DFT results

We ran HISS on CaYAgS₃ (P2₁/m) and found that its electron effective mass is 0.51 m_e.